r2SCAN+U gives the (010) double perovskite Ca2FeMoO6 surface an adsorption energy of H on an anion of -0.59 eV.
r2SCAN meta-GGA predicts that beryllium at an interstitial site in rhombohedral Y5Zr3N8 (R-3m, rhombohedral) has a binding energy of one added Be atom of -3.27 eV, a volume that one added Be atom takes up of 8.8 Å³ and a change of the cell's net moment with one Be atom added of 0.00 μB.